Q: What does r²SCAN+U give for a (001)-oriented fresnoite-type Rb2V3O8 surface (remark: may be polar)?
A: The surface energy is 0.4 J/m2.

Task: estimate the r²SCAN+rVV10 result for the (101) surface of AgZnGaTe3 in C2221.
Answer: surface energy 0.4 J/m2